First-principles data

Compound; Space group; Method; Remark; E_f [eV/atom]
LaSc6InN8; C2/m, #12; GGA-PBEsol; -; -1.60
Y3Ni4Sn4; Immm, #71; r²SCAN+rVV10; -; -0.61
W4SeTe7; P3m1, #156; vdW-DF2; -; 0.10
ScPd2Sb; Fm-3m, #225; r²SCAN; -; -0.86
Lu6CN2; C2/m; LAK; doubtful: it includes the strain energy of another functional's geometry; -0.96
CaAu2Se2; P-3m1; r²SCAN; -; -0.75
TaVN; P4/nmm, #129; HSE06; doubtful: it includes the strain energy of another functional's geometry; -1.01
PtTa2S2Se4; P3m1; LDA; doubtful: it includes the strain energy of another functional's geometry; -0.53
Eu3TiPt4; P4/mmm, #123; HSE06; -; -0.82
Ta3Rh; Cmcm, #63; HSE06; -; -0.29
Zr6Cr; R-3, #148; GAM; doubtful: it includes the strain energy of another functional's geometry; 0.21
MnPd4Au; P-1, #2; HSE06; doubtful: it includes the strain energy of another functional's geometry; -0.38
MgRhSi2; P21/m; r²SCAN-L; doubtful: it includes the strain energy of another functional's geometry; -0.39
In6PSb5; Pmmm, #47; r²SCAN; doubtful: it includes the strain energy of another functional's geometry; 0.17
Ni3Au2AgSn2; Amm2, #38; GGA-PBEsol; -; -0.02
Ti2Ge; I4/mcm, #140; r²SCAN+SOC; doubtful: it includes the strain energy of another functional's geometry; -0.62